When the C interstitial near the SiO2/4H-SiC(1-100) interface (0.6 Å into the amorphous SiO2 from interface 2, bonded to 1 O + 1 Si at charge +2, bonded to 3 Si at charge -2, Fermi level at the VBM of 4H-SiC, against graphite) is calculated with HISS (remark: one site in one model; includes a wider rearrangement of the stack; its rebonding leaves an atom further out short of a bond; the defect moves or rebonds away from this site; not checked against measurements), the formation energy (charge -2) is 11.67 eV.
We ran optB86b-vdW on r2SCAN geometries on a Ga-for-Ti substitution in orthorhombic TiSi2 (titanium disilicide) (space group Cmcm, No. 63) (chemical-potential range limited by precipitation of the pure elements or by vacancies forming spontaneously, without other compounds as competing phases) (remark: not checked against measurements) and found that its solution energy (Ti-rich, Ga from bulk Ga) is 4.51 eV and its solution energy (Si-rich, Ga from bulk Ga) is 2.81 eV.
When HCl* dissociation into Cl* and H* on F-precovered, Si-terminated tetragonal WSi2(112) (12.1 F/nm²) (A = 1.24 nm²) is calculated with harmonic transition-state theory on RPBE//rev-vdW-DF2 (remark: the layer has a lower arrangement that the search missed; the surface itself rearranges; the layer rearranges into a higher form than its reference, and a lower one may exist; the search may have missed a lower arrangement of the layer; may include a further rebuilding of the surface; the saddle is mainly another motion than the bond's breaking), the log10 of the reaction probability per collision from the gas (300 °C, if the layer doesn't block it) is -13.6.
When the complex formed by a Zr-for-Hf substitution and a native O interstitial in m-hafnium dioxide (charge -1, spin 1/2, about C1 symmetry, nucleus: O with 1 O at 2.03 Å and 3 Hf at 2.08 to 2.20 Å, 2.03 Å from the atom with the most spin) is calculated with PBEsol on HSE06 geometries (remark: this charge is never the stable one), the isotropic ¹⁷O hyperfine coupling a is -35.2 MHz, the axial ¹⁷O hyperfine coupling b (A∥ = a + 2b) is -61.3 MHz, the quadrupole coupling eQVzz/h of ¹⁷O is -3.94 MHz and the net spin on the atom (in its Voronoi cell) is 0.379 electrons.